Calculated properties

the Σ25 (430)[001] symmetric tilt grain boundary in bcc W
functional: r2SCAN + Landauer transport
remark: this method missed its lab check
specific resistance: 1.02 fΩ m²
average electron reflection coefficient: 45.5 %
area-normalized Landauer conductance: 0.4470 ×10¹⁵ S/m²

the Σ65 (740)[001] symmetric tilt grain boundary in fcc Cu
functional: PBEsol + Landauer transport
remark: the same calculation in r2SCAN missed its lab check
specific resistance: 0.132 fΩ m²
average electron reflection coefficient: 13.3 %
area-normalized Landauer conductance: 1.008 ×10¹⁵ S/m²

the Σ5 (001) twist grain boundary in CsCl-type RhAl
functional: r2SCAN + Landauer transport
remark: this method missed its lab check on pure metals' clean boundaries
specific resistance: 3.51 fΩ m²
average electron reflection coefficient: 62.2 %
area-normalized Landauer conductance: 0.1775 ×10¹⁵ S/m²

Al (fcc) GB Σ9 (5 5 11)/(1 1 13) (asymmetric tilt about [1-10])
functional: r2SCAN + Landauer transport
remark: this method missed its lab check; may depend on the cell's size
specific resistance: 0.326 fΩ m²
1 − T̄ for electrons incident from the (5 5 11) grain (T̄ = mean transmission probability): 31.3 %
1 − T̄ for electrons incident from the (1 1 13) grain (T̄ = mean transmission probability): 32.6 %
area-normalized Landauer conductance: 0.9809 ×10¹⁵ S/m²

Σ3 asymmetric tilt grain boundary in face-centred cubic silver that joins an (22-1) plane to an (001) plane about the [1-10] tilt axis
functional: PBEsol + Landauer transport
remark: the same calculation in r2SCAN missed its lab check
specific resistance: 0.134 fΩ m²
1 − T̄ for electrons incident from the (22-1) grain (T̄ = mean transmission probability): 11.7 %
1 − T̄ for electrons incident from the (001) grain (T̄ = mean transmission probability): 9.10 %
area-normalized Landauer conductance: 0.7747 ×10¹⁵ S/m²

the bcc W(110) / about 7 Å of melt-quenched WO2 / bcc W(110) junction, the lowest in energy of 3 small samples, listed from the bottom up, close-packed rows parallel
functional: PBEsol + Landauer transport
remark: the same calculation in r2SCAN missed its lab check on sharp joins of pure metals; a learned potential made the glass; the film has reacted with the leads
specific resistance: 7.71 fΩ m²
average electron reflection coefficient: 87.3 %
area-normalized Landauer conductance: 0.1131 ×10¹⁵ S/m²

fcc-Cu(111)/hcp-Ti(0001)/fcc-Cu(111) with a 2-atomic-layer Ti film, bottom/middle/top, surface cell ratio 4:3:4, ε_max = 0.4%, in-plane rotation of close-packed rows between adjacent crystals 30° (lower interface), 30° (upper interface), twin-related leads
functional: r2SCAN + Landauer transport
remark: this method missed its lab check on sharp joins of pure metals; an idealized interface; a lower structure may exist
specific resistance: 3.03 fΩ m²
average electron reflection coefficient: 77.2 %
area-normalized Landauer conductance: 0.2550 ×10¹⁵ S/m²

Al substituting for Cu at the asymmetric 37° grain boundary (-4 -3 5)/(-1 0 1) in θ-CuAl2, lowest-energy configuration found, 3.47 antisites/nm²
functional: r2SCAN + Landauer transport
remark: this method missed its lab check on pure metals' clean boundaries
specific resistance: 0.572 fΩ m²
1 − T̄ for electrons incident from the (-4 -3 5) grain (T̄ = mean transmission probability): 35.7 %
1 − T̄ for electrons incident from the (-1 0 1) grain (T̄ = mean transmission probability): 36.0 %
area-normalized Landauer conductance: 0.6276 ×10¹⁵ S/m²

Σ7 (321)[-111] symmetric tilt grain boundary in CsCl-type RuAl
functional: LAK + Landauer transport
remark: the same calculation in r2SCAN missed its lab check on pure metals' clean boundaries
specific resistance: 1.18 fΩ m²
average electron reflection coefficient: 61.7 %
area-normalized Landauer conductance: 0.5218 ×10¹⁵ S/m²

bcc Mo/B20 PdAl interface with Mo(110) ∥ PdAl(001) as the contact planes, bottom-up sequence, lattice matching 20:6 (surface cells), largest strain 0.9%, in-plane rotation of close-packed rows 5° per successive crystal
functional: LAK + Landauer transport
remark: the same calculation in r2SCAN missed its lab check on sharp joins of pure metals; an idealized interface
specific resistance: 3.30 fΩ m²
mean reflection coefficient for electrons arriving from the bottom Mo layer: 81.7 %
mean electron reflection probability for incidence from the upper PdAl: 49.7 %
area-normalized Landauer conductance: 0.1994 ×10¹⁵ S/m²

asymmetric 45.0° grain boundary (4 -4 1)/(-1 -14 10) (Σ99) in bcc Mo
functional: PBEsol + Landauer transport
remark: the same calculation in r2SCAN missed its lab check
specific resistance: 0.894 fΩ m²
1 − T̄ for electrons incident from the (4 -4 1) grain (T̄ = mean transmission probability): 52.0 %
1 − T̄ for electrons incident from the (-1 -14 10) grain (T̄ = mean transmission probability): 52.4 %
area-normalized Landauer conductance: 0.5843 ×10¹⁵ S/m²

CsCl-type RuAl(110) / about 10 Å of melt-quenched Ti3SiN4 / CsCl-type RuAl(110) junction, lowest-energy of 3 small samples, layers listed bottom to top, close-packed rows parallel
functional: PBEsol + Landauer transport
remark: the same calculation in r2SCAN missed its lab check on sharp joins of pure metals; a learned potential made the glass
specific resistance: 8.50 fΩ m²
average electron reflection coefficient: 92.1 %
area-normalized Landauer conductance: 0.1083 ×10¹⁵ S/m²

Σ3 asymmetric tilt grain boundary in face-centred cubic iridium that joins an (552) plane to an (112) plane about the [1-10] tilt axis
functional: r2SCAN + Landauer transport
remark: this method missed its lab check
specific resistance: 0.237 fΩ m²
1 − T̄ for electrons incident from the (552) grain (T̄ = mean transmission probability): 31.7 %
1 − T̄ for electrons incident from the (112) grain (T̄ = mean transmission probability): 32.3 %
area-normalized Landauer conductance: 1.352 ×10¹⁵ S/m²

bcc W(110) / C11b MoSi2(110) junction, bottom-up sequence, lattice matching 10:4 (surface cells), largest strain 0.6%, in-plane rotation of close-packed rows 4° per successive crystal
functional: r2SCAN + Landauer transport
remark: this method missed its lab check on sharp joins of pure metals; an idealized interface; sensitive to the cell, as the crystal has few channels
specific resistance: 12.0 fΩ m²
mean reflection coefficient for electrons arriving from the bottom W layer: 92.7 %
mean electron reflection probability for incidence from the upper MoSi2: 48.5 %
area-normalized Landauer conductance: 0.05864 ×10¹⁵ S/m²

bcc Mo(110) / about 7 Å of melt-quenched MoO2 / hcp Ru(0001) junction, the lowest in energy of 3 small samples, listed from the bottom up, matched at 14:15 surface cells, strained by up to 1.4%, each crystal's close-packed rows turned from the last one's by 11°
functional: r2SCAN + Landauer transport
remark: this method missed its lab check on sharp joins of pure metals; a learned potential made the glass; the film has reacted with the leads
specific resistance: 9.11 fΩ m²
mean reflection coefficient for electrons arriving from the bottom Mo layer: 91.4 %
average electron reflection coefficient, incident from the top Ru: 93.9 %
area-normalized Landauer conductance: 0.1016 ×10¹⁵ S/m²

[1-10] asymmetric tilt boundary Σ3(22-1)/(001) in BCC Ta
functional: PBEsol + SOC + Landauer transport
remark: the same calculation in r2SCAN missed its lab check
specific resistance: 0.542 fΩ m²
1 − T̄ for electrons incident from the (22-1) grain (T̄ = mean transmission probability): 48.2 %
1 − T̄ for electrons incident from the (001) grain (T̄ = mean transmission probability): 49.9 %
area-normalized Landauer conductance: 0.9049 ×10¹⁵ S/m²

the hcp Ru(0001) / 12.3 H atoms per nm² / hcp Ru(0001) junction, listed from the bottom up, close-packed rows parallel
functional: LAK + Landauer transport
remark: the same calculation in r2SCAN missed its lab check on sharp joins of pure metals; an idealized interface
specific resistance: 0.114 fΩ m²
average electron reflection coefficient: 16.3 %
area-normalized Landauer conductance: 1.429 ×10¹⁵ S/m²

Σ35 (513)[11-2] symmetric tilt grain boundary in rock-salt HfN
functional: LAK + Landauer transport
remark: the same calculation in r2SCAN missed its lab check on pure metals' clean boundaries
specific resistance: 1.01 fΩ m²
average electron reflection coefficient: 53.4 %
area-normalized Landauer conductance: 0.5303 ×10¹⁵ S/m²

the (113) twin boundary in C54 TiSi2, with a the shortest axis and c the longest
functional: LAK + Landauer transport
remark: the same calculation in r2SCAN missed its lab check on pure metals' clean boundaries
specific resistance: 1.66 fΩ m²
average electron reflection coefficient: 50.0 %
area-normalized Landauer conductance: 0.3021 ×10¹⁵ S/m²

Σ77 (8-23)[11-2] symmetric tilt grain boundary in CsCl-type NiAl
functional: PBEsol + Landauer transport
remark: the same calculation in r2SCAN missed its lab check on pure metals' clean boundaries
specific resistance: 0.528 fΩ m²
average electron reflection coefficient: 35.0 %
area-normalized Landauer conductance: 0.6627 ×10¹⁵ S/m²

hcp Ru(0001) / about 10 Å of melt-quenched W2N / hcp Ru(0001) junction, lowest-energy of 3 small samples, layers listed bottom to top, close-packed rows parallel
functional: PBEsol + Landauer transport
remark: the same calculation in r2SCAN missed its lab check on sharp joins of pure metals; a learned potential made the glass
specific resistance: 2.76 fΩ m²
average electron reflection coefficient: 82.3 %
area-normalized Landauer conductance: 0.2981 ×10¹⁵ S/m²

the asymmetric 90° grain boundary (1 0 0)/(0 1 0) in MnP-type NiSi
functional: LAK + Landauer transport
remark: the same calculation in r2SCAN missed its lab check on pure metals' clean boundaries; may not be converged
specific resistance: 2.03 fΩ m²
1 − T̄ for electrons incident from the (1 0 0) grain (T̄ = mean transmission probability): 56.6 %
1 − T̄ for electrons incident from the (0 1 0) grain (T̄ = mean transmission probability): 52.0 %
area-normalized Landauer conductance: 0.2674 ×10¹⁵ S/m²

two Os2Al3-type Ru2Al3(110) electrodes joined by 3.2 O atoms per nm², written bottom/top, parallel close-packed rows
functional: PBEsol + Landauer transport
remark: the same calculation in r2SCAN missed its lab check on sharp joins of pure metals; an idealized interface
specific resistance: 1.03 fΩ m²
average electron reflection coefficient: 34.9 %
area-normalized Landauer conductance: 0.3387 ×10¹⁵ S/m²

boundary in a bicrystal of WC-type MoP twinned on (41-51)
functional: PBEsol + Landauer transport
remark: the same calculation in r2SCAN missed its lab check on pure metals' clean boundaries
specific resistance: 3.26 fΩ m²
average electron reflection coefficient: 67.1 %
area-normalized Landauer conductance: 0.2061 ×10¹⁵ S/m²